Calculations on ferroelectric lithium metatantalate (-0.8% uniaxial strain parallel to [0001]) with r2SCAN+SOC yield an energy relative to the unstrained cell of 0.500 meV/atom and a uniaxial stress, positive in tension of -1.893 GPa.
With MACE-MPA-0 (machine-learned potential), we obtain for NaTiSi2O6 pyroxene (C2/c) (-0.75% uniaxial strain parallel to [100]) an energy relative to the unstrained cell of 0.313 meV/atom and a uniaxial stress, positive in tension of -1.138 GPa.